## Al(C₂H₅)₂(dmap)* → Al(C₂H₅)₂* + dmap* step on the Al-terminated (101̄1) facet of Ni₂Al₃, dmap: 1-dimethylamino-2-propoxide
optB88-vdW//rev-vdW-DF2 results
remark: the same calculation in rev-vdW-DF2 missed its lab check
activation barrier from the adsorbed reactant: 0.53 eV
energy of the transition state relative to the gas-phase reactant: -1.54 eV